First-principles data

formula  space group  functional  E_f [eV per atom]  measured
HfNb4Mo5  P4/mmm  r²SCAN  -0.09  -
Ca3Mg2Ag6  Im-3m  r²SCAN  -0.23  -
BaAg4In  F-43m  r²SCAN  -0.18  -
VBe12  I4/mmm  r²SCAN  -0.11  -
BaPdAl9  P63/mmc  r²SCAN  -0.30  -
Ba4Au2AsP  P2/m  r²SCAN+rVV10  -1.03  -
Mg6AgIn2  P-62m  r²SCAN  -0.14  -
YMgAu4Ga2  R-3m  r²SCAN  -0.55  -
LuNpO4  P4/mmm  r²SCAN+U  -3.56  -
Tl2SmDyS4  P2/m  r²SCAN+rVV10  -1.72  -
Ba2Fe2O5  C2/c  r²SCAN+U  -2.35  -
HfGa3Al2  Cmmm  r²SCAN  -0.18  -
Te  Pnnm  r²SCAN+rVV10  0.10  Te (amorphous): formation enthalpy 2.7 kcal/mol (298 K, relative to crystalline Te)
Ba5Pb2I2  Cmce  r²SCAN+rVV10  -1.17  -
NdCo2As2  I4/mmm  r²SCAN  -0.73  -
Ti2Co2Ag  P4/mbm  r²SCAN  -0.13  -